DFT results

CuPt-ordered GaAlAs2, (11-20) surface plane, slab thickness = 4.0 Å / PBEsol / γ_surf 0.62 J/m²
GeAlAsSe (space group P4/mmm), (110) surface, 5.5 Å film / PBE / mean nearest-neighbor separation 2.566 Å / slab thickness between the outermost nuclei 3.200 Å / closest atom–atom distance 2.523 Å
Ga3AlP4 (space group #115), C substituting for P (next to 4 Ga), 1 out of 16 / r²SCAN / substitution energy E_sub 3.03 eV
TiNiGe (space group #62), (001) surface plane, slab thickness = 3.5 Å / vdW-DF-C09 (remark: doubtful: it includes the strain energy of another functional's geometry) / γ_surf 2.51 J/m²